DFT results

Q: What does r2SCAN give for the C3 Ce2 Mo2(3 1 -1) surface (No. 12) (Mo-terminated, with Ce₂C₃ beneath)?
A: The surface energy per unit area is 1.55 J m-2.

Q: What does r2SCAN+rVV10 give for the Ca8 Sb6 Sr1(10-10) surface (No. 148) (Ca8 Sb6 Sr1-terminated, with Ca8 Sb6 Sr1 beneath)?
A: The surface energy per unit area is 0.77 J m-2.

Q: What does r2SCAN give for the Ga1 La2 Rh2(1 1 0) surface (No. 64) (terminated by half a layer of Ga, with LaRh beneath)?
A: The surface energy per unit area is 1.05 J m-2.

Task: estimate the r2SCAN result for the AlPO₄·2H₂O(0 0 1) surface (No. 14) (terminated by half a layer of H, with O beneath).
Answer: surface energy per unit area 0.44 J m-2

Q: What does r2SCAN give for the Co1 Ga1 V6(1 1 1) surface (No. 200) (terminated by half a layer of Ga, with 3 V beneath)?
A: The surface energy per unit area is 2.72 J m-2.

Q: What does r2SCAN give for the Ca2 Ga4 Ge1 Zn3(1 1 2) surface (No. 115) (ZnGa-terminated, with Ca₂ZnGa₂Ge beneath)?
A: The surface energy per unit area is 0.75 J m-2.

Q: What does r2SCAN give for the (20-1) surface of Co3Ge4 (C2/m) (ending in Ge over Ge and Co)?
A: The surface energy per unit area is 1.37 J m-2.

Task: estimate the r2SCAN result for the Cu1 F6 Ti1(0 0 1) surface (No. 2) (terminated by half a layer of Cu, with 3 F beneath).
Answer: surface energy per unit area 0.36 J m-2

Task: estimate the r2SCAN result for the (010) surface of YAu (Cmcm) (ending in Y over Au).
Answer: surface energy per unit area 1.05 J m-2

Q: What does r2SCAN give for the Ni1 Sc2 Si2(0 0 1) surface (No. 12) (Sc-terminated, with Si beneath)?
A: The surface energy per unit area is 1.53 J m-2.

Q: What does r2SCAN+rVV10 give for the Ba5 P9(0 1 0) surface (No. 43) (Ba-terminated, with 2 P beneath)?
A: The surface energy per unit area is 0.65 J m-2.

Q: What does r2SCAN give for the double perovskite La₂MgIrO₆(0 1 0) surface (terminated by 2 O, with La beneath)?
A: The surface energy per unit area is 1.48 J m-2.

Q: What does r2SCAN give for the Au3 Sb4 Y3(1 1 0) surface (No. 220) (terminated by half a layer of Sb, with YAu beneath)?
A: The surface energy per unit area is 0.97 J m-2.

Q: What does r2SCAN give for the O8 Rb3 Ta1(0 0 1) surface (No. 121) (terminated by half a layer of Rb, with 2 O beneath)?
A: The surface energy per unit area is 0.35 J m-2.

Q: What does r2SCAN give for the (0001) surface of LaScRh2Ga2 (P-3m1) (ending in half a plane of La over Ga)?
A: The surface energy per unit area is 1.32 J m-2.

Q: What does r2SCAN give for the (100) surface of Zr3Al2O (P4132) (ending in Zr over Al)?
A: The surface energy per unit area is 1.95 J m-2.

Task: estimate the r2SCAN result for the Co2 Sc3 Zr2(1 0 0) surface (No. 12) (terminated by half a layer of Sc, with Sc and Zr beneath).
Answer: surface energy per unit area 1.36 J m-2

Task: estimate the r2SCAN result for the (100) surface of L10 MnGa (P4/mmm) (ending in half a plane of Mn over Ga).
Answer: surface energy per unit area 1.51 J m-2

Task: estimate the r2SCAN result for the kappa-phase Zr₉Mo₄B(10-10) surface (terminated by 2 Zr, with 2 Zr and B beneath).
Answer: surface energy per unit area 2.00 J m-2

Q: What does r2SCAN+rVV10 give for the orthorhombic PbBr₂(1 0 0) surface (Br-terminated, with Br and Pb beneath)?
A: The surface energy per unit area is 0.39 J m-2.

Task: estimate the r2SCAN result for the (112) surface of Mg5SeS4 (I4/mmm) (ending in half a plane of MgSe over MgS).
Answer: surface energy per unit area 0.54 J m-2

Q: What does r2SCAN give for the ordered ZnGeAs₀.₅P₁.₅(0 0 1) surface (No. 5) (terminated by half a layer of As, with Zn beneath)?
A: The surface energy per unit area is 0.92 J m-2.

Q: What does r2SCAN give for the Ce1 In1 Pt4(1 0 0) surface (No. 216) (terminated by half a layer of Ce, with 2 Pt beneath)?
A: The surface energy per unit area is 1.35 J m-2.

Q: What does r2SCAN give for the (10-12) surface of CaSnTeO6 (P-31c) (ending in 2 O over O)?
A: The surface energy per unit area is 1.08 J m-2.

Task: estimate the r2SCAN result for the double perovskite La₂MgTiO₆(0 1 0) surface (terminated by 2 O, with La beneath).
Answer: surface energy per unit area 1.27 J m-2

Q: What does r2SCAN+rVV10 give for the C₂H₆K₃O₈P(0 1 0) surface (No. 2) (terminated by half a layer of K, with H beneath)?
A: The surface energy per unit area is 0.39 J m-2.

Q: What does r2SCAN give for the C2 Si1 Ti3(10-10) surface (No. 194) (terminated by half a layer of TiSi, with TiC beneath)?
A: The surface energy per unit area is 2.90 J m-2.

Task: estimate the r2SCAN result for the (110) surface of Sc3IrZn2 (Cmmm) (ending in half a plane of Sc over Zn, Sc and Ir).
Answer: surface energy per unit area 1.53 J m-2

Q: What does r2SCAN give for the (010) surface of CuNiS2 (Cmc21) (ending in S over Ni)?
A: The surface energy per unit area is 0.44 J m-2.

Task: estimate the r2SCAN+rVV10 result for the (0 0 1) surface plane of meyerhofferite (CaB₃O₃(OH)₅·H₂O) (H-terminated, with H and O₃H₂ beneath).
Answer: surface energy per unit area 0.28 J m-2

Q: What does r2SCAN+U+rVV10 give for the Fe1 I2(0 0 1) surface (No. 12) (I-terminated, with Fe beneath)?
A: The surface energy per unit area is 0.12 J m-2.

Q: What does r2SCAN+rVV10 give for the (20-1) surface of Cd3Tl2Sb3 (C2/m) (ending in Tl over Cd)?
A: The surface energy per unit area is 0.46 J m-2.